Q: What does rev-vdW-DF2 give for the band of the antisymmetric N-H stretch of NH2 bonded to Si (the higher in wavenumber of 2 such; one mode per cell) at the reacting site before the step N-H* + SiMe3(NMe2) → N-SiMe3* + HNMe2 on amorphous Si3N4 with 4.3 NH2 and 4.3 NH per nm² (1.2 nm² cell) (remark: not checked against measurements; one small patch, and a learned potential made the glass)?
A: The infrared intensity (per cell, field normal to the surface) is 3.1 km/mol.

Task: estimate the PBEsol result for the band of the bend of OH bonded to three Mo (the higher in wavenumber of 2 such; one mode per cell) at the reacting site before the step OH* → O* + H* (earlier: OH is adsorbed alone) on bare (110)-oriented Mo (1.1 nm² cell) (remark: not checked against measurements).
Answer: infrared intensity (per cell, field normal to the surface) 0.0 km/mol

Q: What does PBEsol give for the band of the antisymmetric C-H stretch of CH3 bonded to two Al (the higher in wavenumber of 2 such; one mode per cell) at the reacting site after the step O-SiMe3* + Al2Me6 → O-Al2Me5* + SiMe4 (earlier: SiMe3(NMe2) binds at O-H and loses NMe2 as HNMe2) on SiO<sub>2</sub>(101) (α-cristobalite, 4.9 single silanols/nm²) (1.6 nm² cell) (remark: not checked against measurements; the product may have lower forms; rough, from few k-points)?
A: The infrared intensity (per cell, summed over both in-plane directions) is 0.3 km/mol.

Q: What does PBEsol give for the band of the symmetric Ga-C stretch of CH3 bonded to Ga (one mode per cell) at the reacting site after the step GaMe3 → GaMe2* + Me* on bare (111)-oriented Ir (1.0 nm² cell) (remark: not checked against measurements; the product may have lower forms)?
A: The infrared intensity (per cell, field normal to the surface) is 2.4 km/mol.

Q: What does rev-vdW-DF2 give for the band of the Hf-Cl stretch of Cl bonded to Hf (the lower in wavenumber of 2 such; one mode per cell) at the reacting site after the step HfCl4 → HfCl3* + Cl* on InAs(110) (bare) (1.6 nm² cell) (remark: not checked against measurements; the product may have lower forms)?
A: The infrared intensity (per cell, field normal to the surface) is 0.1 km/mol.

Q: What does r2SCAN+rVV10 give for the band of the bend of OH bonded to two Hf (the 2nd highest in wavenumber of 5 such; one mode per cell) at the reacting site before the step O-H* + RuCp2 → O-Ru(C5H5)* + CpH on HfO<sub>2</sub>(-111) (monoclinic, hydroxylated, terminal OH 2.3/nm², bridging OH 2.3/nm²) (1.3 nm² cell) (remark: not checked against measurements)?
A: The infrared intensity (per cell, field normal to the surface) is 35 km/mol.

Q: What does PBEsol give for the band of the bend of OH bonded to three Zn (mixed with the bend of OH bonded to Mo and Zn; Mo-O stretch of OH bonded to Mo and Zn; the lower in wavenumber of 2 such; one mode per cell) at the reacting site after the step O-H* + MoO2Cl2 → O-MoO2Cl* + HCl on hydroxyl-covered wurtzite-type ZnO(0001) with 5.6 bridged OH groups per nm² (1.1 nm² cell) (remark: not checked against measurements; the slab has an unscreened polarization field; the product may have lower forms)?
A: The infrared intensity (per cell, field normal to the surface) is 1.5 km/mol.

Q: What does PBEsol give for the band of the rock of CH3 bonded to Si (mixed with the rock of CH3 bonded to Ru and Si; one mode per cell) at the reacting site before the step Cl* + SiMe3* → SiMe3Cl (earlier: SiMe3Cl dissociates at its bond to Cl) on bare Ru(0001) (1.0 nm² cell) (remark: not checked against measurements)?
A: The infrared intensity (per cell, field normal to the surface) is 0.1 km/mol.

Task: estimate the PBEsol result for the band of the Si-H stretch of SiH bonded to Ge and two Si (one mode per cell) at the reacting site after the step GeH4(g) → GeH3* + H* (at two bonded surface atoms (bare Ge and bare Ge)) on otherwise H-terminated Si(110) (1.3 nm² cell) (remark: not checked against measurements; the product may have lower forms).
Answer: infrared intensity (per cell, field normal to the surface) 7.3 km/mol

Task: estimate the rev-vdW-DF2 result for the band of the bend of OH bonded to Ga and Ti (the lower in wavenumber of 2 such; one mode per cell) at the reacting site after the step O-H* + TiCl4 → O-TiCl3* + HCl on amorphous InGaZnO<sub>4</sub> with a surface OH density of 6.9 nm⁻² (1.2 nm² cell) (remark: not checked against measurements; one small patch, and a learned potential made the glass; the product may have lower forms).
Answer: infrared intensity (per cell, field normal to the surface) 9.7 km/mol

Task: estimate the r2SCAN+rVV10 result for the band of the wag of SH2 bonded to Zn (mixed with the rock of SH2 bonded to Zn; the higher in wavenumber of 2 such; one mode per cell) at the reacting site after the step S-H* + HfCl4 → S-HfCl3* + HCl on ZnS(110) (B3 structure) with a partially dissociated H<sub>2</sub>S layer (1:1 with surface Zn, one-third present as SH + H) (1.2 nm² cell) (remark: not checked against measurements; the product may have lower forms).
Answer: infrared intensity (per cell, field normal to the surface) 3.2 km/mol

Q: What does rev-vdW-DF2 give for the band of the Hf-Cl stretch of Cl bonded to Hf (2 modes per cell) at the reacting site after the step HfCl4 → HfCl3* + Cl* on bare (111)-oriented Pt (1.1 nm² cell) (remark: not checked against measurements; the product may have lower forms)?
A: The infrared intensity (per cell, field normal to the surface) is 16 km/mol.

Q: What does PBEsol give for the band of the rock of GeH3 bonded to Ge (4 modes per cell) at the reacting site after the step Ge2H6(g) → GeH3* + GeH3* (at the two atoms of one dimer (bare Ge and bare Ge)) on otherwise H-covered Ge(001)-2×1 (2.6 nm² cell) (remark: not checked against measurements; the product may have lower forms; rough, from few k-points)?
A: The infrared intensity (per cell, summed over both in-plane directions) is 74 km/mol.

Q: What does rev-vdW-DF2 give for the band of the Mo-O stretch of O bonded to Mo and two W (mixed with the symmetric W-O stretch of O bonded to Mo and two W; one mode per cell) at the reacting site after the step MoO2Cl2 → MoO2Cl* + Cl* on bare (110)-oriented W (1.1 nm² cell) (remark: not checked against measurements; the product may have lower forms)?
A: The infrared intensity (per cell, field normal to the surface) is 0.0 km/mol.

Q: What does PBEsol give for the band of the antisymmetric deformation of CH3 bonded to Si (6 modes per cell) at the reacting site before the step O-SiMe3* + AlMe3 → O-AlMe2* + SiMe4 (earlier: SiMe3(NMe2) binds at O-H and loses NMe2 as HNMe2) on hydroxylated α-Al<sub>2</sub>O<sub>3</sub>(0001) surface with 15.3 bridging OH groups per nm² (1.4 nm² cell) (remark: not checked against measurements)?
A: The infrared intensity (per cell, field normal to the surface) is 11 km/mol.

Task: estimate the r2SCAN+rVV10 result for the band of the bend of OH bonded to three La (the lower in wavenumber of 2 such; 5 modes per cell) at the reacting site after the step O-H* + MoO2Cl2 → O-MoO2Cl* + HCl on hydroxylated hexagonal La<sub>2</sub>O<sub>3</sub>(0001) at a coverage of 10.0 OH per nm² (1.2 nm² cell) (remark: not checked against measurements; one of several forms of this termination; the product may have lower forms).
Answer: infrared intensity (per cell, field normal to the surface) 8.9 km/mol

Task: estimate the rev-vdW-DF2 result for the band of the antisymmetric Ru-C stretch of CH bonded to two C and Ru (mixed with the skeletal bend at CH bonded to two C and Ru; 2 modes per cell) at the reacting site after the step RuCp2 → Ru(C5H5)* + C5H5* on bare (111)-oriented Al (1.1 nm² cell) (remark: not checked against measurements; the product may have lower forms).
Answer: infrared intensity (per cell, field normal to the surface) 0.1 km/mol

Q: What does rev-vdW-DF2 give for the band of the antisymmetric C-H stretch of CH3 bonded to N (the highest in wavenumber of 3 such; one mode per cell) at the reacting site after the step Hf(NMe2)4 → Hf(NMe2)3* + NMe2* on bare AlN(10-10) (0.9 nm² cell) (remark: not checked against measurements; the product may have lower forms)?
A: The infrared intensity (per cell, field normal to the surface) is 0.0 km/mol.

Task: estimate the r2SCAN+rVV10 result for the band of the Mo-O stretch of O bonded to Co and Mo (one mode per cell) at the reacting site after the step MoO2Cl2 → MoO2Cl* + Cl* on bare Co(0001) (0.8 nm² cell) (remark: not checked against measurements; the product may have lower forms).
Answer: infrared intensity (per cell, field normal to the surface) 2.1 km/mol

Q: What does rev-vdW-DF2 give for the band of the up-and-down vibration of H bonded to three Rh (mixed with the in-plane vibration of H bonded to three Rh; 3 modes per cell) at the reacting site before the step SiH3* → SiH2* + H* (earlier: SiH4 dissociates at its bond to H) on bare Rh(111) (1.0 nm² cell) (remark: not checked against measurements; two H had left the Si atom beforehand, which the equation doesn't show)?
A: The infrared intensity (per cell, field normal to the surface) is 0.0 km/mol.